An ordered monolayer of the carboxylic acid C13H10O2 (R-COOH → RCOO* + H*, R = biphenyl-4-yl, H* on a surface anion) on (-111) face of bare monoclinic ZrO2 (4.51 molecules per nm², 2 per cell) was studied in r²SCAN+rVV10 on rev-vdW-DF2 geometries (remark: not checked against measurements), where its grafting energy per molecule from the vapour onto the ungrafted surface (favourable when negative) equals -2.78 eV. Within r2SCAN, an O atom (bonded to 3 In; 3.62 Å from the defect) at an O vacancy (charge +2; the missing O was bonded to 3 In; nearest metals In at 1.9 Å, In at 2.2 Å, In at 2.5 Å, In at 3.0 Å and In at 3.2 Å) in amorphous ternary oxide containing indium and zinc in a mole ratio of 2 to 1 (remark: not checked against measurements; a learned potential made the glass; without the cell's charged background, about 0.2 eV higher per unit of positive charge; with the core hole its sign may differ) is found to have an initial-state O 1s core-level binding energy shift relative to the O average in the defect-free film of -0.02 eV and an initial-state oxygen 1s core-electron binding energy minus that of the same atom without the defect of -0.25 eV. Within harmonic transition-state theory on RPBE//rev-vdW-DF2, the reaction TiO(CH3CH(CH3)O)3* → TiO(CH3CH(CH3)O)2* + CH3CH(CH3)O* on N/Ti-terminated TiN(100) is found to have a log10 of the forward rate constant in s⁻¹ at 200 °C of -1.4, a log10 of the forward rate constant in s⁻¹ at 300 °C of 1.1, a log10 of the forward rate constant in s⁻¹ at 400 °C of 2.9 and a log10 k_b (s⁻¹ per site, unit coverages) at 300 °C of 2.6. The Pd_i defect in hafnium orthosilicate (#141) (in the lowest form on its migration path) was studied in r2SCAN (remark: not checked against measurements), where its relaxation volume in charge state +2 with the Fermi level at the valence band maximum equals 11.5 Å3 and its relaxation volume ΔV_rel of the +2 charge state, Fermi energy at the conduction band edge equals 19.4 Å3. Within HSE06 on r²SCAN geometries, an O atom (bonded to 2 In, 1 Ga and 1 Zn; 3.45 Å from the defect) at an O vacancy (charge +2; the missing O was bonded to 2 In and 1 Ga; nearest metals In at 2.0 Å, Ga at 2.1 Å, Ga at 2.5 Å, In at 2.7 Å and Ga at 3.3 Å) in amorphous InGaZnO4 cooled from the melt at 3 K/ps (remark: such values missed their lab check; a learned potential made the glass) is found to have a ¹⁷O C_Q of -1.89 MHz. Within r²SCAN+rVV10, the reaction Mg-O + HF → Mg-F + H-O of one molecule with one Mg-O bond in CaMgSi2O6 in non-crystalline form (at one 1.9 Å bond picked for a low transition state, with the attacked Mg bonded to 4 O, and the leaving O to 1 Si and 1 Mg at an angle of 141° to the bond, in the product) (remark: a learned potential made the glass; other bonds change too; the molecule falls apart with no barrier; the attacked bond doesn't fully break) is found to have a Mg–O distance (attacked atom to leaving atom) of 2.18 Å, a d(Mg–F) between the attacked atom and the F from the molecule of 1.83 Å, a F–H distance (F from the molecule, H the transferred atom) of 3.31 Å and a distance of the transferred hydrogen atom from the leaving oxygen atom of 1.01 Å. Within binary-encounter-Bethe (BEB) theory on G0W0 levels//ωB97X-D3(BJ), gaseous RuF4 (name: ruthenium tetrafluoride) (remark: not checked against measurements) is found to have a total cross section for ionization by electron impact at 200 eV of 8.56 Å², a total cross section for ionization by electron impact at 500 eV of 5.69 Å² and a total cross section for ionization by electron impact at 1000 eV of 3.63 Å². polar orthorhombic (Pca21) Hf0.5Zr0.5O2 with Sr on 3.12% of the cation sites and compensating vacancies on 1.56% of the O sites (clamped to the polar phase's (001) plane at +3% biaxial strain, in its own lowest orientation, one quasi-random Zr16Hf15SrO63 cell) was studied in HSE06 on r²SCAN+rVV10 geometries (remark: not checked against measurements), where its calculated VBM–CBM gap (counting any defect levels) equals 5.20 eV. Within RPBE on r²SCAN+rVV10 geometries, the CoSi2(001)/Pca2_1-Hf0.5Zr0.5O2(001)/CoSi2(001) junction in short circuit with Si termination of both electrodes (8 cation planes thick, ordered alloy, fluorite-type CoSi2 strained to fit the film, abrupt single-domain model, polarization counted from cubic fluorite, with 1/2 O added for each outermost cation at its top interface, at the bottom electrode) (remark: the same calculation in r2SCAN+rVV10 missed its lab check; the electrode is strained by up to 5.1%; includes any change in the interface's bonding) is found to have a Φ_n(P away from electrode) − Φ_n(P toward electrode) of -0.23 eV. the reactant-side complex (gas-phase ligand exchange, TiH3Cl + AlH3 → TiH4 + AlH2Cl) (singlet) was studied in PW6B95-D3(BJ)//ωB97X-D3(BJ) (remark: not checked against measurements), where its enthalpy relative to the separated reactants at 298 K equals -190.7 kJ mol⁻¹. the ionization of [Au(C5H7O2)(H2O)] in water to its conjugate base [Au(C5H7O2)(OH)]⁻ and H⁺ (ligand, in any protonation state: acetylacetonate) was studied in ωB97M-V/SMD//B3LYP-D4 with 12 explicit outer waters plus a DLPNO-CCSD(T) correction found without them (remark: the same calculation in ωB97M-V/SMD missed its lab check; the method's mean absolute error on like measurements is 1.9 log units), where its acid ionization constant (pK_a) at 25 °C equals 8.7. Within r2SCAN, N trapped at a vacancy of Ni in Ni2Al3 (P-3m1) (N next to 4 Al, including the vacancy's formation, N taken from NH3 with release of H2, removed Ni referred to the pure element) (remark: not checked against measurements) is found to have an energy of solution ΔE_sol (ZPE not included) of 2.55 eV and a heat of solution with zero-point correction of 2.12 eV. [TeOF4]²⁻ in aqueous solution (square pyramidal, singlet) was studied in ωB97M-V/SMD//B3LYP-D4 with no outer waters, where its intrinsic atomic orbital (IAO) charge of the Te atom equals 2.13 e, its mean partial charge per fluorine ligand in the intrinsic atomic orbital basis equals -0.74 e and its IAO atomic charge of the oxido ligand equals -1.16 e. A N_O-Si_La pair in A-lanthana (charge -1, spin 1/2, on the O site with 4 La at a mean 2.39 Å, about C1 symmetry, nucleus: La with 7 O at 2.32 to 2.79 Å, 3.86 Å from the atom with the most spin) was studied in HSE06 (remark: this charge is never the stable one; the cell is far too small for this state), where its net spin within the atom's Voronoi cell equals 0.005 electrons, its d-projected spin magnetization within the atom's PAW sphere equals 0.003 electrons and its f-electron spin density integrated over the atomic PAW sphere equals 0.002 electrons. Within DD-PBE0 on HSE06 geometries, Nb on Al's site in alpha-Al2O3 (R-3c) (charge +1, spin 1/2, about C1 symmetry, nucleus: O with 3 Al at 1.86 to 1.99 Å and 1 Nb at 2.01 Å, 2.01 Å from the atom with the most spin) (remark: the sign means little, as η is near 1) is found to have an e²qQ/h for ¹⁷O of 2.57 MHz. An O atom (bonded to 3 In and 1 Ga at 1.93 to 2.24 Å) in amorphous ternary oxide containing indium and gallium in a mole ratio of 3 to 1 (defect-free, quenched sample 5) was studied in LAK on r²SCAN geometries (remark: such values missed their lab check; a learned potential made the glass), where its ¹⁷O C_Q equals 2.33 MHz.